First-principles data

At the rev-vdW-DF2//r²SCAN+rVV10 level, the etch step (*O)3SiF + HF(g) → (*O)2SiF2 + *OH (HF breaking the Si-O back bond, with a neighbouring group of the surface as the proton's relay) on α-quartz SiO2(10-10) with 7.6 vicinal silanols per nm² (1.31 nm² cell) (remark: r2SCAN+rVV10 missed its lab check on barriers) shows an activation barrier (from the adsorbed state) of 1.70 eV, a transition-state energy (relative to the separated reactants) of 1.05 eV and a reverse barrier of 1.39 eV.

According to r²SCAN+rVV10, the reaction Si-O + H2S → Si-SH + H-O of one molecule with one Si-O bond in organosilicate glass (SiCOH) with CH3/Si = 1 (Si₂₂C₂₂O₃₃H₆₆ model) (at the bond with the most stable TS found) (remark: barely checked against measurements; the glass is a bond-switching model; probably about 0.2 eV too low, to judge by coupled cluster on molecules) has an activation barrier (from the molecule's lowest state beside the bond) of 1.75 eV.

At the HSE06-D3(BJ)//r²SCAN+rVV10 level, the reaction N-H* + N-Al(NH2)2* → (N)2Al(NH2)* + NH3 (condensation; following N-H* + AlMe3 → N-AlMe2* + CH4 and then N-AlMe2* + NH3 → N-AlMe(NH2)* + CH4 and then N-AlMe(NH2)* + NH3 → N-Al(NH2)2* + CH4; the grafted Al is bonded to one N and two NH2 of the surface) on β-Si₃N₄(0001) functionalized with 6.0 NH₂ and 6.0 NH per square nanometer (computational cell spanning 1.50 nm^2) (remark: not checked against measurements) shows an activation barrier of 0.56 eV and a reverse barrier (from the adsorbed products) of 0.11 eV.

At the ωB97M-V//r²SCAN+rVV10 level, the reaction Te(C2H5)2(g) → TeC2H5* + C2H5* (dissociative adsorption; TeC2H5 goes to the Ga atom and C2H5 to the As atom) at two bonded surface atoms (bare Ga and bare As) on adsorbate-free GaAs(110) (1.35 nm² simulation cell) (remark: r2SCAN+rVV10 missed its lab check on barriers) shows an activation barrier (from the adsorbed state) of 2.30 eV, a transition-state energy (relative to the separated reactants) of 0.89 eV and a reverse barrier of 2.54 eV.

At the RPBE//r²SCAN+rVV10 level, the ligand transfer F* + CH3COCl → Cl* + CH3COF, which hands Cl to a top Al atom (originally bonded to 3 O and 3 F) on fluorinated α-Al₂O₃(0001) with 15.3 F/nm² (in-plane supercell area: 1.37 nm2) (remark: r2SCAN+rVV10 missed its lab check on barriers; a higher saddle may lie on the way; a surface atom is also pulled from its site; the products lie above the transition state; the saddle covers only part of the step) shows an activation barrier (from the adsorbed state) of 1.76 eV and a transition-state energy (relative to the separated reactants) of 1.90 eV.

At the HSE06-D3(BJ)//r²SCAN+rVV10 level, the reaction N2H4 → NHNH2* + H* (dissociative adsorption) on bare Ge(100), with buckled dimers (p(2×2)) (1.28 nm² cell) (remark: r2SCAN+rVV10 missed its lab check on barriers) shows an activation barrier (from the adsorbed state) of 1.39 eV, a transition-state energy (relative to the separated reactants) of 0.02 eV and a reverse barrier of 0.90 eV.

According to RPBE//r²SCAN+rVV10, the reaction AsH2C(CH3)3(g) + CH3* → AsHC(CH3)3* + CH4(g) (exchange with a surface group; the molecule's H atom bonds to the surface group's C atom, and the rest of the molecule stays on the surface) at a surface In atom on otherwise uncovered (110) surface of InP (neighbouring P capped by H, 1.47 nm² simulation cell) (remark: not checked against measurements) has an activation barrier (from the adsorbed state) of 1.07 eV, a transition-state energy (relative to the separated reactants) of 0.97 eV and a reverse barrier (from the adsorbed products) of 1.52 eV.

According to r²SCAN+rVV10, the ligand transfer F* + SiI(CH3)3 → I* + SiF(CH3)3, which hands I to a top Li atom (originally bonded to 5 F) on (100) surface of LiF (in-plane supercell area: 1.18 nm2) (remark: this method missed its lab check on barriers) has an activation barrier (from the adsorbed state) of 1.33 eV, a transition-state energy (relative to the separated reactants) of 0.97 eV and a reverse barrier (from the adsorbed products) of 0.89 eV.

According to r²SCAN+rVV10, the ligand transfer F* + CH3OH → OCH3* + HF, which hands OCH3 to a top Ga atom (originally bonded to 3 F and 2 O) on fluorinated β-Ga2O3(010), with 11.6 F per nm² (1.37 nm² cell) (remark: this method missed its lab check on barriers; the surface is metastable, as it has a lower form) has an activation barrier (from the adsorbed state) of 1.18 eV, a transition-state energy (relative to the separated reactants) of -0.67 eV, a reverse barrier (from the adsorbed products) of 0.79 eV and an overall barrier (largest rise from any state to a later one, desorption included) of 1.67 eV.

At the rev-vdW-DF2//r²SCAN+rVV10 level, the ligand transfer F* + AlH(CH3)2 → H* + AlF(CH3)2, which hands H to a top Al atom (originally bonded to 5 F) on amorphous form of AlF₃ (in-plane supercell area: 1.39 nm2) (remark: r2SCAN+rVV10 missed its lab check on barriers; a higher saddle may lie on the way; one site of one small amorphous model; the barrier may be largely the molecule's release from another site) shows an activation barrier (from the adsorbed state) of 0.84 eV, a transition-state energy (relative to the separated reactants) of -0.90 eV and a reverse barrier (from the adsorbed products) of 0.43 eV.

At the rev-vdW-DF2 on r²SCAN+rVV10 geometries level, the reaction Zn-O + CH3OH → Zn-OCH3 + H-O of one molecule with one Zn-O bond in vitreous InGaZnO₄ (at the bond with the most stable TS found) (remark: barely checked against measurements; a learned potential made the glass; probably about 0.2 eV too low, to judge by coupled cluster on molecules; the search is unsure in glasses with a metal; the molecule may have easier ways to react; a higher saddle may lie on the way; includes the molecule's move from another atom, where it may react more easily) shows an activation barrier (from the molecule's lowest state beside the bond) of 0.02 eV.

According to rev-vdW-DF2//r²SCAN+rVV10, the etch step *TiCl + HCl(g) → *TiCl-Cl + H (on 1 O) (HCl splitting its H-Cl bond; once the site has reacted with 1 HCl) on bare tetragonal SrTiO3(001), TiO2-ended (1.21 nm² cell) (remark: not checked against measurements; a higher saddle may lie on the way; the saddle covers only a later part of the step; the saddle may be that of another motion) has an activation barrier (from the adsorbed state) of 0.41 eV and a transition-state energy (relative to the separated reactants) of -0.39 eV.

At the RPBE//r²SCAN+rVV10 level, the reaction W(CO)5* → W(CO)4* + CO* (further dissociation; following W(CO)6 → W(CO)5* + CO*; the grafted W is bonded to four Cu of the surface) on Cu(111) clean surface (0.88 nm² simulation cell) (remark: not checked against measurements) shows an activation barrier of 0.81 eV and a reverse barrier of 0.24 eV.

At the r²SCAN+rVV10 level, the reaction Si-O + H2S → Si-SH + H-O of one molecule with one Si-O bond in amorphous HfSiO4 (at one 1.63 Å bond picked for a low transition state, with the attacked Si bonded to 4 O, and the leaving O to 1 Si and 1 Hf at an angle of 121° to the bond) (remark: barely checked against measurements; a learned potential made the glass; other bonds change too; probably about 0.2 eV too low, to judge by coupled cluster on molecules; the search is unsure in glasses with a metal; the highest of 2 saddles; includes the molecule's move from another atom, where it may react more easily) shows an activation barrier (from the molecule's lowest state beside the bond) of 1.58 eV.

According to RPBE//r²SCAN+rVV10, the reaction NH2* + N2H4 → NHNH2* + NH3 (surface group's replacement) on amorphous Si2N2O with 1.7 NH2, 3.4 OH and 3.4 NH per nm² (computational cell spanning 1.18 nm^2) (remark: not checked against measurements; its edge-sharing tetrahedra may be unusually reactive; one patch of a glass that a learned potential made) has an activation barrier (from the adsorbed state) of 1.56 eV, a transition-state energy (relative to the separated reactants) of 1.38 eV and a reverse barrier (from the adsorbed products) of 1.34 eV.

At the r²SCAN+rVV10 level, the reaction Ga(CH3)3(g) + H* → Ga(CH3)2* + CH4(g) (exchange with a surface group; the two bonds swap partners) at a surface Ge atom next to Si on Si(001)-(2×1):H (computational cell spanning 2.36 nm^2) (remark: not checked against measurements) shows an activation barrier (from the adsorbed state) of 0.84 eV, a transition-state energy (relative to the separated reactants) of 0.37 eV, a reverse barrier (from the adsorbed products) of 1.70 eV and an overall barrier (largest rise from any state to a later one, desorption included) of 0.84 eV.